When a free-standing (110) film of 5 cation layers cut from polar orthorhombic (Pmn21) HfO2 (indexed on a 3.4 × 5.1 × 3.8 Å cell, with 2 H2O taken up on each face per 47 Å² cell) is calculated with r2SCAN+rVV10 (remark: not checked against measurements), the ratio of mid-film to bulk polar displacement along the bulk polar direction is 91 %, the in-plane polar displacement of cations relative to anions at the film centre (magnitude) is 0.286 Å and the magnitude of the relative cation–anion displacement along the surface normal in the middle of the slab is 0.001 Å.
We ran r2SCAN+rVV10 on a substrate-free ZrO2 film with a thickness of 8 cation layers, cut parallel to the (001) plane of the polar Pca21 crystal (spontaneous polarization along c, positive termination takes up 1 OH⁻ and negative termination 1 H⁺, both per 27 Å²) (remark: not checked against measurements) and found that its ratio of mid-film to bulk polar displacement along the bulk polar direction is 109 %, its in-plane polar displacement of cations relative to anions at the film centre (magnitude) is 0.004 Å and its relative cation–anion displacement at the centre of the film (positive for cations shifted towards the positive surface) is 0.315 Å.